r2SCAN meta-GGA run on Ta2CoNiIr2Zn2 (P-4m2) finished: principal EFG component Vzz at the Ta site = -1.74 ×10²¹ V/m², asymmetry parameter of the electric field gradient at Ta = 0.80, Ta quadrupolar coupling magnitude = 133 MHz, maximum tantalum nuclear quadrupole resonance (NQR) frequency = 26.6 MHz, principal EFG component Vzz at the Zn site = -0.16 ×10²¹ V/m², asymmetry parameter of the electric field gradient at Zn = 0.58
r²SCAN+U run on CoSbF5 (C2/c) finished: calculated density = 4.89 g/cm3
r2SCAN meta-GGA run on RuPd2Pt8 (C2/m) finished: d ln M/d ln V = 4.94, bulk modulus of elasticity = 236 GPa
r2SCAN meta-GGA run on Y2Co2Al (C2/c) finished: mean atomic volume = 19 Å³/atom
r²SCAN+rVV10 run on UBr2Cl (Cmcm) finished: magnitude of the spin contribution to the uranium magnetic moment in the presence of SOC = 2.58 μ_B, net spin moment μS from a spin-orbit calculation = 2.90 μB per formula unit
r2SCAN meta-GGA run on YRhIn (P-62m) finished: heat of formation = -0.8 eV atom⁻¹
r2SCAN meta-GGA run on Fe2TaIn (Fm-3m) finished: theoretical electronic band gap Eg with SOC included = 0.00 eV
r²SCAN+rVV10 run on C8H9NO5S (P-1) finished: bulk elastic modulus = 15 GPa
r2SCAN meta-GGA run on SmAuAl (Pnma) finished: plasma energy = 3.25 eV, RMS Fermi velocity = 3.80 ×10⁵ m/s, ρ0 × λ = 19.0 ×10⁻¹⁶ Ω m², minimum unscreened plasma frequency = 2.58 eV, maximum plasma frequency = 4.15 eV, ρλ along the most favorable axis = 11.6 ×10⁻¹⁶ Ω m²
r2SCAN meta-GGA run on BaAgSeF (P4/nmm) finished: r2SCAN Eg w/o SOC = 1.75 eV
r2SCAN meta-GGA run on Ac5TlAl5 (P-6m2) finished: average net Bader charge per Ac atom = 1.15 e, average net Bader charge per Tl atom = -1.87 e, average net Bader charge per Al atom = -0.78 e
r2SCAN meta-GGA run on Ba5RhAu2O (Cmc21) finished: DOS at the Fermi level = 0.55 per eV per atom